DFT results

H at an interstitial site in amorphous In-W oxide (In:W = 5:1 at. ratio) by HISS (remark: a learned potential made the glass; not checked against measurements; in r2SCAN it would probably ionise first at some sites) => site-to-site standard deviation of the minimum single-hop barrier from metal-bound H to a hydroxyl, q = -1 0.48 eV, std. dev. of the lowest single-hop energy barrier over sites, H migration among metal sites, charge state -1 0.25 eV
an O vacancy in amorphous In-La oxide (In:La = 5:1) by DFT-r2SCAN (remark: a learned potential made the glass; not checked against measurements) => site-to-site spread (SD) of the lowest single-jump vacancy barrier, q = +2 0.18 eV
substitutional fluorine impurity (F_O) in amorphous In-Ga-Zn-O of composition In:Ga:Zn = 1:3:2 by HISS (remark: a learned potential made the glass; not checked against measurements; a lower hop is often missed; one hop doesn't show how mobile it is; the sites that gave a value needn't be typical) => σ_site of the lowest single-jump barrier for F migration, charge +1 0.46 eV
O at an interstitial site in amorphous In-Zn oxide (In:Zn = 1:3 at. ratio) by HISS (remark: a learned potential made the glass; not checked against measurements; it may sooner change its charge at some sites; a lower hop is often missed) => standard deviation over sites of the lowest single-hop barrier (charge -2, the spare oxide ion moves on) 0.38 eV
interstitial Cl in amorphous In-Zn oxide (In:Zn = 1:5) by DFT-HSE06 (remark: a learned potential made the glass; not checked against measurements; a lower hop is often missed; one hop doesn't show how mobile it is) => σ_site of the lowest single-jump barrier for Cl migration, charge -1 0.36 eV
H_i defect in amorphous Al-Sn-Zn oxide, cation ratio Al:Sn:Zn = 1:2:4 by DFT-HSE06 (remark: a learned potential made the glass; not checked against measurements; a larger cell would probably lower r2SCAN's barrier at some sites) => site-to-site standard deviation of the minimum single-hop barrier from metal-bound H to a hydroxyl, q = -1 0.37 eV
V_O defect in amorphous In-Mg oxide, In/Mg = 5/1 by DD-PBE0 (remark: a learned potential made the glass; not checked against measurements; only 6 of 24 sites gave a value; in r2SCAN it would probably ionise first at most sites; a larger cell would probably lower r2SCAN's barrier at most sites) => site-to-site spread (SD) of the lowest single-jump vacancy barrier, q = 0 0.37 eV
H at an interstitial site in amorphous In-Sc oxide (In:Sc = 5:1 at. ratio) by DFT-HSE06 (remark: a learned potential made the glass; not checked against measurements; in r2SCAN it would probably ionise first at some sites) => std. dev. of the lowest single-hop energy barrier over sites, H migration among metal sites, charge state -1 0.34 eV
H at an interstitial site in low-density amorphous InGaZnO4, ρ = 5.24 g cm⁻³ by DFT-HSE06 (remark: a learned potential made the glass; not checked against measurements; in r2SCAN it would probably ionise first at some sites) => std. dev. of the lowest single-hop energy barrier over sites, H migration among metal sites, charge state -1 0.25 eV
oxygen vacancy (V_O) in a-SnO2 by DFT-HSE06 (remark: a learned potential made the glass; not checked against measurements) => site-to-site spread (SD) of the lowest single-jump vacancy barrier, q = +2 0.43 eV
V_O defect in amorphous In-Si-Zn oxide, In/Si/Zn = 3/1/2 by HISS (remark: a learned potential made the glass; not checked against measurements) => site-to-site spread (SD) of the lowest single-jump vacancy barrier, q = +2 0.41 eV
V_O defect in amorphous In-Ga-Zn oxide, In/Ga/Zn = 4/2/3 by HSE06 (relaxed in HSE06) (remark: a learned potential made the glass; not checked against measurements) => site-to-site spread (SD) of the lowest single-jump vacancy barrier, q = +2 0.28 eV